Computed values

Rh2TiAl [I4/mmm] by DFT (r2SCAN) -> net magnetic moment μ 0.00 μ_B/atom
ScReZn [P3m1] by DFT (r2SCAN) -> enthalpy of formation -0.34 eV/atom
rhombohedral K3Li3As2 [R-3m] by DFT (r2SCAN) -> cell volume per atom 28.4 A^3/atom
monoclinic Mg2MnO3 [C2/m] by r²SCAN+U -> maximum local moment m_max 4.23 μB, net magnetization 0.00 T, min(E_non-FM) − E_FM -37 meV per magnetic atom
monoclinic EuSb2TeO8 [C2] by DFT (r2SCAN) -> computed VBM–CBM gap 0.00 eV
hexagonal TlTaSe3 [P63mc] by DFT (PBE) -> DOS(E_F)/(mean DOS on the emptier side) 0.31, average density of states on the emptier side 0.49 per eV per atom
tetragonal RbCu4Se3 [P4/mmm] by DFT (r2SCAN) -> cell volume per atom 20.1 A^3/atom
CaCoSi3 [I4mm] by DFT (r2SCAN) -> cell volume per atom 15.7 A^3/atom